Simulation summary

r²SCAN with the gap of HSE06, with independent particles gives CaTiGeO5 (C2/c) a largest principal refractive index in the long-wavelength limit of 2.07 and a single-oscillator energy E0 of 7.6 eV. r²SCAN+rVV10 with the gap of HSE06, with independent particles predicts that KInTe2 (I4/mcm) has a largest principal refractive index in the long-wavelength limit of 2.83 and a single-oscillator energy E0 of 4.4 eV. r²SCAN with the gap of HSE06, with independent particles predicts that inverse spinel zinc orthostannate (Imma) has a largest principal refractive index in the long-wavelength limit of 1.94 and a single-oscillator energy E0 of 9.3 eV. r²SCAN with the gap of HSE06, with independent particles gives CuSbS2 (copper antimony disulfide) (Pnma) a largest principal refractive index in the long-wavelength limit of 3.39 and a single-oscillator energy E0 of 3.9 eV.